Simulation summary

HSE06 on r²SCAN geometries run on amorphous In-Ga-Zn oxide (In:Ga:Zn = 1:1:4), O atom (neighbours Zn at 1.88 Å (which has 3 O), Zn at 2.11 Å (4 O), In at 2.15 Å (6 O), In at 2.21 Å (6 O); 2.75 Å from the defect) at an O vacancy holding one H (charge +1; as H on metal; the missing O was bonded to 1 Ga and 2 Zn; nearest metals Zn at 1.9 Å, Ga at 1.9 Å, Zn at 2.3 Å, Zn at 3.5 Å and In at 3.6 Å) (remark: such values missed their lab check; a learned potential made the glass) finished: quadrupole coupling C_Q of ¹⁷O = -1.92 MHz, field-gradient asymmetry η = 0.78